{"compound": "tetragonal Cd₁₁Te₁₆Zn₄Zr", "space_group": "I4̄2m", "method": "r2SCAN+rVV10", "remark": "the magnetic order is undecided", "magnetic moment per atom [Bohr magnetons per atom]": 0.06}
{"compound": "orthorhombic HfSiW", "space_group": "Pnma", "method": "r2SCAN", "magnetic moment per atom [Bohr magnetons per atom]": 0.00}
{"compound": "tetragonal AlCu₂GaTe₄", "space_group": "I4̄2m", "method": "r2SCAN+rVV10", "magnetic moment per atom [Bohr magnetons per atom]": 0.00}
{"compound": "orthorhombic O₅SrZr₂", "space_group": "Pnma", "method": "HSE06", "magnetic moment per atom [Bohr magnetons per atom]": 0.00}
{"compound": "monoclinic Au₃Pd₈", "space_group": "C2/m", "method": "r2SCAN", "remark": "the magnetic order is undecided", "magnetic moment per atom [Bohr magnetons per atom]": 0.18}
{"compound": "orthorhombic BiTe₃Tl₂", "space_group": "Immm", "method": "r2SCAN+rVV10", "magnetic moment per atom [Bohr magnetons per atom]": 0.00}
{"compound": "tetragonal Cu₂MoSe₄", "space_group": "I4̄2m", "method": "r2SCAN+D4", "magnetic moment per atom [Bohr magnetons per atom]": 0.00}
{"compound": "NbNi3", "space_group": "Pmmn", "method": "r2SCAN", "magnetic moment per atom [Bohr magnetons per atom]": 0.00}
{"compound": "orthorhombic Ag₃Al₅Ba", "space_group": "Cmcm", "method": "r2SCAN", "magnetic moment per atom [Bohr magnetons per atom]": 0.00}
{"compound": "hexagonal Al₁₂EuO₁₉", "space_group": "P6₃mc", "method": "r2SCAN", "remark": "the magnetic order is undecided", "magnetic moment per atom [Bohr magnetons per atom]": 0.22}
{"compound": "monoclinic AsF₄₈N₁₅S₁₆", "space_group": "Cm", "method": "HSE06+D3", "magnetic moment per atom [Bohr magnetons per atom]": 0.00}
{"compound": "HfZr2O", "space_group": "Pnna", "method": "r2SCAN+rVV10", "magnetic moment per atom [Bohr magnetons per atom]": 0.00}
{"compound": "monoclinic Fe₃Mo₆N₂Ni", "space_group": "P2₁", "method": "r2SCAN", "magnetic moment per atom [Bohr magnetons per atom]": 0.66}
{"compound": "Zn2TaN3", "space_group": "Cmc21", "method": "r2SCAN", "magnetic moment per atom [Bohr magnetons per atom]": 0.00}
{"compound": "trigonal BaGe₄O₉", "space_group": "P321", "method": "r2SCAN+rVV10", "magnetic moment per atom [Bohr magnetons per atom]": 0.00}
{"compound": "trigonal Cu₅Ni₄", "space_group": "P3̄m1", "method": "r2SCAN+rVV10", "remark": "the magnetic order is undecided", "magnetic moment per atom [Bohr magnetons per atom]": 0.00}
{"compound": "orthorhombic S₃Ta₂Te", "space_group": "Imm2", "method": "r2SCAN", "magnetic moment per atom [Bohr magnetons per atom]": 0.00}
{"compound": "orthorhombic PdPt₂Si", "space_group": "Cmcm", "method": "r2SCAN", "magnetic moment per atom [Bohr magnetons per atom]": 0.00}
{"compound": "tetragonal Cu₈Mg", "space_group": "I4/mmm", "method": "r2SCAN", "magnetic moment per atom [Bohr magnetons per atom]": 0.00}
{"compound": "tetragonal MoZn₃", "space_group": "I4/mmm", "method": "r2SCAN", "magnetic moment per atom [Bohr magnetons per atom]": 0.00}
{"compound": "YCuW2O8", "space_group": "P2/c", "method": "HSEsol", "magnetic moment per atom [Bohr magnetons per atom]": 0.00}
{"compound": "Co2As2O5", "space_group": "P-1", "method": "r2SCAN+U", "remark": "the magnetic order is undecided", "magnetic moment per atom [Bohr magnetons per atom]": 0.33}
{"compound": "tetragonal RuTi₂", "space_group": "I4/mmm", "method": "r2SCAN", "magnetic moment per atom [Bohr magnetons per atom]": 0.00}
{"compound": "Y2ReAl3", "space_group": "R-3m", "method": "r2SCAN", "magnetic moment per atom [Bohr magnetons per atom]": 0.00}